At the PET-OMAD-S (machine-learned potential) level, rhombohedral copper gallium telluride (Cu₄GaTe₅) in R3m shows an elastic constant C44 of 6.26 GPa, a Poisson's ratio (Hill average) of 0.430, a longitudinal speed of sound in a polycrystal of 3.308 km/s, a transverse speed of sound in a polycrystal of 1.159 km/s and an elastic Debye temperature of 133.3 K.
According to PBEsol+D3(BJ), a (100) slab of K₂CdGeSe₄ (about 8 Å thick (on the ordered crystal's own axes), with Te for the outermost Se) has a calculated smallest direct gap of 1.508 eV.
According to HSE06, Cl substituting for P in Y6SbP2Se3 in P-1 (1 in 6) has a substitution energy of 1.38 eV.
According to PET-OMAD-S (machine-learned potential), orthorhombic Ba-Sr-Au-In compound Ba₂SrAu₃In₉ in Fmm2 has a transverse speed of sound in a polycrystal of 1.589 km/s and an elastic Debye temperature of 177.4 K.